{"compound": "Pd₂NpSi₂", "space_group": "I4/mmm", "method": "PBEsol+SOC", "remark": "doubtful: the average over energy may be far from the value at the Fermi level itself, and can even change the other way", "mean density of states in a window of roughly ±0.4 eV centred on EF [states/eV per atom]": 1.382}
{"compound": "Mn23B6", "space_group": "Fm-3m", "system": "at 1.5 GPa", "method": "PBEsol", "remark": "doubtful", "mean density of states in a window of roughly ±0.4 eV centred on EF [states/eV per atom]": 1.161, "electron spin polarization in an energy window around EF [%]": 13.15, "Hill shear modulus [GPa]": 139.0, "Hill-averaged Young's modulus [GPa]": 357.4, "c11 [GPa]": 430.1, "c12 [GPa]": 201.9}
{"compound": "Ni₃IrY₄", "space_group": "I4/mmm", "method": "r2SCAN", "mean density of states in a window of roughly ±0.4 eV centred on EF [states/eV per atom]": 0.599}
{"compound": "MnGe₂", "space_group": "P4/mmm", "system": "FM spin arrangement", "method": "TM", "mean density of states in a window of roughly ±0.4 eV centred on EF [states/eV per atom]": 0.450, "electron spin polarization in an energy window around EF [%]": -42.72, "maximum spin magnetic moment on a single atom [μB]": 0.858}
{"compound": "Ag₂Pt₉Cr", "space_group": "P4/mmm", "method": "r2SCAN", "mean density of states in a window of roughly ±0.4 eV centred on EF [states/eV per atom]": 0.937, "electron spin polarization in an energy window around EF [%]": 18.68, "maximum spin magnetic moment on a single atom [μB]": 3.106}
{"compound": "GaAlSr₆O₂", "space_group": "P4/mmm", "system": "P4/mmm ordered phase, 33% dissimilar pairs", "method": "r2SCAN", "mean density of states in a window of roughly ±0.4 eV centred on EF [states/eV per atom]": 0.664, "energy relative to the Fm-3m ordering [meV atom⁻¹]": -0.410}
{"compound": "Pb₇Ir₃", "space_group": "Im-3m", "system": "keeping the Ir₃Sn₇ lattice", "method": "MS2", "mean density of states in a window of roughly ±0.4 eV centred on EF [states/eV per atom]": 0.437}
{"compound": "AgSbAs", "space_group": "P2₁3", "system": "external pressure of 1 GPa", "method": "MS1", "mean density of states in a window of roughly ±0.4 eV centred on EF [states/eV per atom]": 0.416}